## BaIrRhO$_6$ (No. 149), under an applied pressure of 4 GPa
HSE06 hybrid DFT results
remark: doubtful
calculated smallest direct gap: 0.547 eV

## ZrSe$_3$ (No. 11), +0.75% shear, axes [010] and [100]
HSE06+D3 results
calculated smallest direct gap: 1.353 eV
energy relative to the unstrained cell: 0.111 meV/atom
shear stress: 0.201 GPa

## Y$_3$ScO$_6$ (No. 148)
GLLB-SC results
calculated smallest direct gap: 8.219 eV

## C$_5$H$_{12}$Cl$_2$N$_4$OZn (No. 2), under an applied pressure of 1.5 GPa
DD-PBE0 results
calculated smallest direct gap: 7.490 eV

## Si$_4$Ge$_3$Sn (No. 25), biaxially strained by +4.5% in the (010) plane
r2SCAN meta-GGA results
remark: doubtful: the gap is so narrow that the bands may be crossed or inverted
calculated smallest direct gap: 0.267 eV

## SrS$_3$ (No. 41), biaxially strained by -1.2% in the (001) plane
HSE06 hybrid DFT results
calculated smallest direct gap: 2.218 eV
hole mass (harmonic mean over directions): 0.767 m_e
energy relative to the unstrained cell: 1.205 meV/atom
mean in-plane stress, positive in tension: -0.564 GPa

## PF3 (P63), at 4 GPa
MVS results
calculated smallest direct gap: 6.715 eV

## zinc-blende SiSn
B3LYP results
calculated smallest direct gap: 1.545 eV